Computed values

With HSE06, we obtain for Nb4SiSe8 (space group R3m, #160) a magnitude of the largest Nb magnetic moment within atomic spheres of 0.47 μ_B.
Calculations on Ba2PmAg5S6 (space group C2/m) with r2SCAN yield an E_f of -1.24 eV atom⁻¹.